{"compound": "Mg3Pd3P4", "space_group": "P-43m", "method": "MACE-MPA-0 (machine-learned potential)", "shear modulus (Hill average) [GPa]": 23.68, "Young's modulus (Hill average) [GPa]": 65.12, "elastic constant C11 [GPa]": 114.8, "elastic constant C12 [GPa]": 72.82, "elastic constant C44 [GPa]": 25.68, "Poisson's ratio (Hill average)": 0.375}
{"compound": "tetragonal Rh2CoAl3", "space_group": "P4/mmm", "method": "PET-OMat-S (machine-learned potential)", "shear modulus (Hill average) [GPa]": 98.83, "Young's modulus (Hill average) [GPa]": 251.3, "elastic constant C11 [GPa]": 284.9, "elastic constant C12 [GPa]": 134.1, "elastic constant C13 [GPa]": 127.7, "elastic constant C33 [GPa]": 298.9}
{"compound": "orthorhombic Cu2ZnTiS4", "space_group": "Pmn21", "method": "PET-OMat-S+D3(BJ) (machine-learned potential)", "shear modulus (Hill average) [GPa]": 18.25, "Young's modulus (Hill average) [GPa]": 51.12, "Poisson's ratio (Hill average)": 0.400, "longitudinal speed of sound in a polycrystal [km/s]": 5.153, "transverse speed of sound in a polycrystal [km/s]": 2.101, "elastic Debye temperature [K]": 267.8}
{"compound": "cubic LiLuNiSi", "space_group": "F-43m", "system": "with the lattice vectors of LiScNiSi", "method": "PBEsol", "shear modulus (Hill average) [GPa]": 86.38, "Young's modulus (Hill average) [GPa]": 218.4, "elastic constant C11 [GPa]": 256.1, "elastic constant C12 [GPa]": 103.2, "elastic constant C44 [GPa]": 93.72}
{"compound": "CaPtAs2", "space_group": "Cmcm", "method": "PET-OMat-S (machine-learned potential)", "shear modulus (Hill average) [GPa]": 24.83, "Young's modulus (Hill average) [GPa]": 67.76, "Poisson's ratio (Hill average)": 0.364, "longitudinal speed of sound in a polycrystal [km/s]": 3.942, "transverse speed of sound in a polycrystal [km/s]": 1.821, "elastic Debye temperature [K]": 220.2}
{"compound": "hexagonal LaRhZn", "space_group": "P-62m", "method": "SevenNet-0 (machine-learned potential)", "shear modulus (Hill average) [GPa]": 15.68, "Young's modulus (Hill average) [GPa]": 44.29, "elastic constant C11 [GPa]": 95.22, "elastic constant C12 [GPa]": 67.68, "elastic constant C13 [GPa]": 83.05, "elastic constant C33 [GPa]": 121.5}
{"compound": "trigonal Pb2Sc2S3Po2", "space_group": "P-3m1", "method": "rVV10", "shear modulus (Hill average) [GPa]": 10.24, "Young's modulus (Hill average) [GPa]": 28.15, "elastic constant C11 [GPa]": 63.15, "elastic constant C12 [GPa]": 36.56, "elastic constant C13 [GPa]": 24.71, "elastic constant C33 [GPa]": 47.78}
{"compound": "hexagonal Ti2WCu6", "space_group": "P6/mmm", "method": "PET-MAD-S 1.6 (machine-learned potential)", "shear modulus (Hill average) [GPa]": 60.58, "Young's modulus (Hill average) [GPa]": 160.3, "elastic constant C11 [GPa]": 270.5, "elastic constant C12 [GPa]": 106.7, "elastic constant C13 [GPa]": 73.51, "elastic constant C33 [GPa]": 306.6}